{"formula": "Si2GeSn", "sg": "P3m1", "case": "at 0.5 GPa", "xc": "r2SCAN", "lattice parameter along the a axis [Å]": 4.046, "unit-cell parameter c [Å]": 6.746, "density [g/cm^3]": 4.298, "mean nearest-neighbour (NN) spacing [Å]": 2.449, "shortest bond length from Ge to its first coordination sphere [Å]": 2.399, "largest Ge–ligand distance in the first coordination shell [Å]": 2.556}
{"formula": "Ca2AuSb", "sg": "No. 225", "xc": "r2SCAN", "lattice parameter along the a axis [Å]": 7.490, "density [g/cm^3]": 6.306, "mean nearest-neighbour (NN) spacing [Å]": 3.243}
{"formula": "LaRuIrGa2", "sg": "No. 119", "xc": "r2SCAN", "lattice parameter along the a axis [Å]": 4.410, "unit-cell parameter c [Å]": 9.682, "density [g/cm^3]": 10.08, "mean nearest-neighbour (NN) spacing [Å]": 2.632}
{"formula": "CoNiAl5", "sg": "No. 8", "xc": "r2SCAN", "lattice parameter along the a axis [Å]": 8.710, "cell length b [Å]": 2.760, "unit-cell parameter c [Å]": 7.901, "density [g/cm^3]": 4.421, "mean nearest-neighbour (NN) spacing [Å]": 2.502, "lattice parameter β (conventional cell) [degrees]": 92.67}
{"formula": "aluminum selenide", "sg": "No. 9", "case": "(001) in-plane biaxial strain of +2%", "xc": "r2SCAN", "lattice parameter along the a axis [Å]": 12.05, "cell length b [Å]": 6.912, "unit-cell parameter c [Å]": 7.386, "density [g/cm^3]": 3.689, "mean nearest-neighbour (NN) spacing [Å]": 2.366, "shortest bond length from Al to its first coordination sphere [Å]": 2.321, "observed": "unstrained Al2Se3 (monoclinic, Cc): density 3.91 g/cm³"}
{"formula": "Pd2AgZn", "sg": "No. 225", "case": "at 16 gigapascals", "xc": "r2SCAN", "lattice parameter along the a axis [Å]": 6.045, "density [g/cm^3]": 11.61, "mean nearest-neighbour (NN) spacing [Å]": 2.618, "shortest bond length from Pd to its first coordination sphere [Å]": 2.618, "largest Pd–ligand distance in the first coordination shell [Å]": 2.618, "relative change in volume ΔV/V0 [%]": -8.223}
{"formula": "titanium monofluoride", "sg": "No. 166", "case": "(0001) in-plane biaxial strain of -1%", "xc": "r2SCAN+D3(BJ)", "lattice parameter along the a axis [Å]": 2.915, "unit-cell parameter c [Å]": 20.74, "density [g/cm^3]": 4.364, "mean nearest-neighbour (NN) spacing [Å]": 2.085, "shortest bond length from F to its first coordination sphere [Å]": 2.085, "largest F–ligand distance in the first coordination shell [Å]": 2.085}
{"formula": "MgTlF3 fluoroperovskite", "xc": "r2SCAN", "lattice parameter along the a axis [Å]": 4.080, "density [g/cm^3]": 6.984, "mean nearest-neighbour (NN) spacing [Å]": 2.209, "average distance from Mg to its 6 nearest neighbors [Å]": 2.040}